Computed values

free-standing (001) slab of polar orthorhombic (Pca21) HfO₂ with 6 cation layers, polar axis c, 1×2 cell, with 2 × (OH⁻ added on the positive face and H⁺ added on the negative face), doped with 1 Al for Hf and 1 interstitial H per 52 Å² cell, dopants in the outermost cation layer at the polarization's negative face by LDA on r2SCAN+rVV10 geometries (remark: not checked against measurements; sensitive to the arrangement of H) → change on doping in the vacuum-level step (polarization's positive face minus polarization's negative face) -1.13 eV
a-SiO₂ (4.1 OH/nm²), reaction [C2H3O2]* + AlMe3 → Me* + [C2H3O2]AlMe2 (AlMe3 = trimethylaluminium) at a full inhibitor layer of acetic acid (bound by AcOH + OH* → C2H3O2* + H2O; 3.4 per nm²), less one molecule per cell,, 1.45 nm² cell, gas at 10 Pa by transition-state theory on ωB97M-V//r2SCAN+rVV10 (remark: not checked against measurements; from a constrained structure, not a true saddle; one patch of a glass that a learned potential made; the slab has a lower form; with estimated vibrations) → log10 of the rate constant of the reaction from the adsorbed state in s⁻¹ (250 °C) 2.1
Ir(111) surface carrying 11.8 adsorbed hydrogen atoms per nm², with no termination before adsorption, 0.76 nm² cell by r2SCAN+rVV10 → number of broken back bonds in the cell 0.0
Hf(NCO)⁺ + NCO⁻ channel in the electron-impact ion-pair dissociation of gas-phase Hf(NCO)₂ by PBE0-D3(BJ)//ωB97X-D3(BJ) (remark: not checked against measurements) → thermochemical threshold energy at 0 K 8.61 eV
the aqueous reaction H2O2 + Zn(OH)(OIn(OH)2(H2O))(H2O)2 → In(OH)2(OOH)(H2O) + Zn(OH)2(H2O)2, undissociated molecules at 1 mol/L in pure water, no explicit solvent by DLPNO-CCSD(T)/CBS//B3LYP-D4 plus ωB97M-V/SMD solvation (remark: checked against only a few measurements) → Gibbs energy of reaction at 25 °C 68.5 kJ/mol
the bcc Mo(110) / B20 PtAl(001) junction, listed from the bottom up, matched at 20:6 surface cells, strained by up to 1%, each crystal's close-packed rows turned from the last one's by 6° by GGA-PBEsol (remark: the same calculation in r2SCAN missed its lab check; an idealized interface) → work of adhesion (between the lower Mo and the upper PtAl) 3.23 J/m²
bare TiN(100), reaction Ru(EtCp)2 → C14H17Ru* + H* (by C-H scission, on the surface's metal atoms; Ru(EtCp)2 = bis(ethylcyclopentadienyl)ruthenium) at a full inhibitor layer of 1,3-dimethylimidazol-2-ylidene (bound by IMe → C5H7N2* + ½ H2; 3.4 per nm²), 1.78 nm² cell, gas at 10 Pa by transition-state theory on r2SCAN+rVV10 (remark: not checked against measurements; other bonds change too; with estimated vibrations) → log10 of the reverse rate constant in s⁻¹ (250 °C) 4.2
t-phase HfO₂ (P42/nmc) with 3.12% Sr (cation-site basis) and 1.56% compensating O vacancies (O-site basis), clamped to the polar phase's (111) plane at +1% biaxial strain, in its own lowest orientation, one quasi-random Hf31SrO63 cell by r2SCAN+rVV10 (remark: the tetragonal cell is distorted, and is tetragonal only on average) → volume per cation site 33.52 Å³, mean in-plane stress (positive if tensile) 1.0 GPa
samarium-doped Hf₀.₅Zr₀.₅O₂, monoclinic P21/c polymorph, 12.5% cation-site substitution, 3.12% of O sites vacant as compensation, stress-free, one quasi-random Hf14Zr14Sm4O62 cell by GGA-PBEsol (remark: not checked against measurements) → shortest edge of the pseudocubic cell 5.171 Å, middle edge of the pseudocubic cell 5.228 Å, longest edge of the pseudocubic cell 5.320 Å
Cl/Si(100)-(2×1) (1 ML, one Cl per dimer atom), surface Si atom (bonded to 4 Si and Cl; 2.9 Å below the adsorbate-free surface's top heavy atom) beside intact adsorbed 1,3-dimethylimidazol-2-ylidene, coverage 0.85 per nm² by r2SCAN ΔSCF on r2SCAN+rVV10 geometries (remark: a bond of the surface opens) → core-level Si 2p3/2 binding energy (from the vacuum level of the adsorbate-free surface, calibrated to one measured line) 105.30 eV, core-level Si 2p3/2 binding-energy shift (relative to the substrate's own line) 0.37 eV, initial-state part of the Si 2p3/2 shift (relative to the substrate's own line) 0.36 eV, final-state (screening) part of the Si 2p3/2 shift (relative to the substrate's own line) 0.01 eV
shorted MIM capacitor with a wurtzite Al₀.₆₇Sc₀.₃₃N(0001) dielectric and Al(111) electrodes, 8 cation planes thick, ordered alloy with zigzag chains of the rarer cation, fcc Al strained to fit the film, abrupt single-domain model, with 1 N removed and 1 O added for each outermost cation at its top interface, at the top electrode by TASK on r2SCAN+rVV10 geometries (remark: the same calculation in r2SCAN+rVV10 missed its lab check; an electrode reconstructed; carriers spilled into the film in r2SCAN+rVV10, so barriers and fields reflect a pinned band edge, not the interface; includes any change in the interface's bonding) → change in the electron barrier on polarization switching (pointing away from the electrode minus toward it) 1.38 eV
gaseous SnCl2(thf), name: dichloro(tetrahydrofuran)tin by ωB97X-D3(BJ) → shortest Sn-Cl distance (center to ligand) 2.383 Å, longest Sn-Cl distance (center to ligand) 2.405 Å, Sn-O distance 2.313 Å, Cl-Sn-Cl angle 97 degrees, smallest Cl-Sn-O angle 85 degrees, largest Cl-Sn-O angle 89 degrees
Ru (space group Fm3̄m), substitutional As on the Ru site at the (111) intrinsic stacking fault by r2SCAN (VASP) → Bader charge of As (on the site nearest the fault plane) -0.1 e, shortest As-Ru distance (on the site nearest the fault plane) 2.688 Å, displacement of As off its site (on the site nearest the fault plane) 0.06 Å, Bader charge of As (far from the fault) -0.2 e, shortest As-Ru distance (far from the fault) 2.726 Å, displacement of As off its site (far from the fault) 0.00 Å
amorphous In₂O₃, O atom (bonded to 3 In; 2.75 Å from the defect) at an O vacancy holding one H (charge +1; as H on metal; the missing O was bonded to 3 In; nearest metals In at 2.1 Å, In at 2.3 Å, In at 3.1 Å, In at 3.7 Å and In at 3.9 Å) by HSE06 on r2SCAN geometries (remark: such values missed their lab check; a learned potential made the glass; includes a lasting rearrangement of the glass) → quadrupole coupling C_Q of ¹⁷O 4.61 MHz
the reaction Mo(NH)I2* → MoNI2* + H* on Mo/N-terminated β-Mo2N(001) by harmonic transition-state theory on rev-vdW-DF2 (remark: this method missed its lab check on barriers; the program warned about an electronic state) → log10 of the forward rate constant in s⁻¹ (200 °C) 2.2, log10 of the forward rate constant in s⁻¹ (300 °C) 4.1, log10 of the forward rate constant in s⁻¹ (400 °C) 5.5
surface reaction CH₃N(C)CHCH₂N(CH₂)CH₂_ads → CH₃N(C)CHCH₂_ads + CH₂NCH₂_ads at the Al/Co-terminated (110) surface of CoAl by r2SCAN+rVV10//rev-vdW-DF2 (remark: the same calculation in rev-vdW-DF2 missed its lab check; the slab's lower magnetic state isn't used) → activation barrier from the adsorbed reactant 1.10 eV
beta-Si₃N₄ (0001) with 6.0 OH and 6.0 NH groups per nm², reaction O-H* + Mo(MeCp)(CO)2(NO) → O-Mo(CO)2(NO)* + MeCpH (Mo(MeCp)(CO)2(NO) = dicarbonyl(methylcyclopentadienyl)(nitrosyl)molybdenum), 1.50 nm² cell, gas at 10 Pa by transition-state theory on optB88-vdW//r2SCAN+rVV10 (remark: r2SCAN+rVV10 missed its lab check on sticking probabilities; a higher saddle may lie on the way; an unconfirmed saddle; the slab has a lower form) → log10 of the net rate per site in s⁻¹, ignoring competing reactions (150 °C) -8.7, log10 of the net rate per site in s⁻¹, ignoring competing reactions (250 °C) -7.4, log10 of the net rate per site in s⁻¹, ignoring competing reactions (350 °C) -6.5, log10 of the net rate per site in s⁻¹, ignoring competing reactions (450 °C) -5.8
yttrium substituted on the hafnium site at the 180° domain wall on (110) in ferroelectric Pca2_1 Hf₀.₅Zr₀.₅O₂, with the tetragonal pattern reversed and the polar layers in register, cations ordered in planes that alternate along c, charge -1, defect at (0, 0, 0) of the non-polar parent's cell, one defect per 74 Å² of wall, wall moving with oxygen crossing the cation plane by HSE06 on r2SCAN+rVV10 geometries (remark: not checked against measurements; depends on the cell's width) → barrier for the same area of wall without the defect 0.283 eV
the gas-phase dissociative electron attachment e⁻ + Si(CH2tBu)(OMe)3 → Si(CH2tBu)(OMe)2⁻ + OCH3 by PBE0-D3(BJ)//ωB97X-D3(BJ) (remark: not checked against measurements) → thermochemical threshold energy at 0 K 3.81 eV
amorphous multicomponent oxide with In, Ga and Zn cations in a mole ratio of 2:1:3, O atom (bonded to 1 In and 3 Zn; 3.92 Å from the defect) at an O vacancy holding one H (charge -1; as H on metal; the missing O was bonded to 2 In and 2 Zn; nearest metals Zn at 1.9 Å, In at 1.9 Å, Zn at 2.3 Å, In at 2.6 Å and Zn at 3.7 Å) by r²SCAN (remark: such values missed their lab check; a learned potential made the glass; it may ionize in a larger cell; metals trap two of the electrons, and in HSE06 such forms are almost never as stable as charge +1) → quadrupole coupling C_Q of ¹⁷O -1.87 MHz, field-gradient asymmetry η 0.78
gas-phase dissociation MoCpMe → MoMe + Cp by B2GP-PLYP-D3(BJ)//ωB97X-D3(BJ) (remark: not checked against measurements) → bond dissociation energy at 0 K 3.54 eV
zinc blende ZnO with Be on 33.3% of the cation sites, stress-free, one quasi-random Zn32Be16O48 cell by r2SCAN+rVV10 (remark: not checked against measurements) → energy relative to the wurtzite phase 1.8 meV per formula unit
product complex of the gas-phase ligand exchange Ru(acac)2(CO)2 + Si2H6 → RuH(acac)(CO)2 + CH3C(O)CHC(CH3)OSiH2SiH3, singlet; acac: acetylacetonate by r2SCAN-D4//ωB97X-D3(BJ) (remark: not checked against measurements) → enthalpy at 298 K relative to the separated reactants -17.7 kJ/mol
isolated neutral C–Ca atom pair, lowest electronic state found, relative to the separate atoms by scalar-relativistic Hartree-Fock (remark: not checked against measurements) → interaction energy (0.1 Å apart) 8957.7 eV, interaction energy (0.125 Å apart) 6304.6 eV, interaction energy (0.15 Å apart) 4669.3 eV, interaction energy (0.2 Å apart) 2790.9 eV, interaction energy (0.25 Å apart) 1773.1 eV, interaction energy (0.3 Å apart) 1178.2 eV